{"formula": "reaction Ru(chd)(CO)3* + O* → Ru(CO)3* + cyclo[CH(O)CH2CH2CHCHCH]* on Ru(0001)", "case": "chd: 1,3-cyclohexadiene", "xc": "optB88-vdW//rev-vdW-DF2", "remark": "the same calculation in rev-vdW-DF2 missed its lab check; only an estimate, as no saddle converged", "transition-state energy relative to the separately adsorbed reactants [eV]": 2.34}
{"formula": "Mo", "sg": "Im-3m", "case": "W solute substituting for Mo at the edge dislocation with Burgers vector 1/2⟨111⟩, Burgers vector 1/2⟨111⟩, line along ⟨112⟩, glide plane (110), one defect per 7.7 Å of line", "xc": "PBEsol", "nearest-neighbor distance of W at the dislocation core [Å]": 2.64, "net charge of W at the dislocation core from Löwdin population analysis [e]": 0.14, "core-centre distance of the minimum-energy site [Å]": 5.8, "ΔV/V (Voronoi) of its most favorable site in the clean core [%]": 2.9}
{"formula": "gaseous GeCl2", "case": "name: germanium dichloride", "xc": "ωB97M-V without VV10//ωB97X-D3(BJ)", "remark": "not checked against measurements", "isotropic static electronic polarizability [Å3]": 9.00}
{"formula": "(111)-oriented polar orthorhombic Hf0.5Zr0.5O2 (space group Pca2_1) between short-circuited (0001)-oriented ruthenium electrodes", "case": "10 cation planes thick, ordered alloy, hcp Ru strained to fit the film, abrupt single-domain model, polarization counted from cubic fluorite", "xc": "r²SCAN+rVV10", "remark": "not checked against measurements", "minimum in-plane principal strain applied to the electrode to match the film (positive for tension) [%]": -0.1, "maximum in-plane principal strain applied to the electrode to match the film (positive for tension) [%]": 2.6}
{"formula": "gaseous MnI(CO)4", "case": "name: tetracarbonyliodomanganese", "xc": "ωB97M-V//ωB97X-D3(BJ)", "remark": "not checked against measurements", "adiabatic electron affinity [eV]": 2.30}
{"formula": "Zr-substituted perovskite CaTiO3 (7 Zr on Ti sites per 8 formula units)", "case": "one quasi-random cell, stress-free, space group P-1, pseudocubic axes a ≤ b ≤ c", "xc": "PBEsol", "remark": "the same calculation in PBEsol on the r2SCAN+rVV10 structure missed its lab check", "aa component of the electronic dielectric tensor": 4.80, "bb component of the electronic dielectric tensor": 4.87, "cc component of the high-frequency dielectric tensor ε∞": 4.89}
{"formula": "stage-1 LiC6", "case": "r2SCAN structure", "xc": "r²SCAN", "mean Fermi velocity vF [×10⁵ m/s]": 8.96}
{"formula": "freestanding ZrO2 membrane with (100) faces and 6 cation layers, derived from the polar oIII polymorph (Pca2_1)", "case": "polar axis c, 2×1 cell, bare", "xc": "HSE06 on r²SCAN+rVV10 geometries", "remark": "not checked against measurements; the k-mesh can miss a band edge", "ionisation energy I (mean of top and bottom faces) [eV]": 8.30, "mean of the top- and bottom-surface EAs [eV]": 3.19, "calculated bandgap (counting any surface states) [eV]": 5.10}
{"formula": "the reaction WOCl4* + Si* → WOCl3* + SiCl* on W(110)", "xc": "optB88-vdW//rev-vdW-DF2", "remark": "this method puts whole depositions too far uphill", "reaction energy for separately adsorbed reactants and products [eV]": -0.57}
{"formula": "amorphous indium-zinc oxide (1:1 In:Zn)", "case": "O atom (bonded to 3 In and 1 Zn; to 2 In and 1 Zn without the defect; 3.86 Å from the defect) at an O vacancy (charge 0; the missing O was bonded to 2 In and 1 Zn; nearest metals In at 1.7 Å, Zn at 1.7 Å, In at 1.8 Å, Zn at 3.4 Å and Zn at 3.5 Å)", "xc": "r²SCAN", "remark": "such values missed their lab check; a learned potential made the glass", "electric quadrupole coupling constant C_Q of the O-17 nucleus [MHz]": 4.07, "asymmetry parameter η of the electric field gradient tensor": 0.51}
{"formula": "Ni in place of one Si atom 1.5 Å below the Si-terminated CoSi2(111) surface", "xc": "r²SCAN+rVV10 on rescaled rev-vdW-DF2 geometries", "remark": "the same calculation in rev-vdW-DF2 missed its lab check on pure metals; the thin clean slab is slightly more stable with its upper planes slid", "E_sub (Ni replacing Si, vs. solid Si and FM solid Ni) [eV]": 1.02, "seg. energy (ref. like site at depth 6.1 Å, negative favors this site) [eV]": 0.12}
{"formula": "single Ag adatom on hydroxylated α-Al2O3(0001), with 15.3 bridging OH per nm²", "case": "unreacted with the surface", "xc": "r²SCAN+rVV10", "remark": "this method missed its lab check", "atomic binding energy to the surface, referenced to the atom in vacuum (positive if bound) [eV]": 0.64}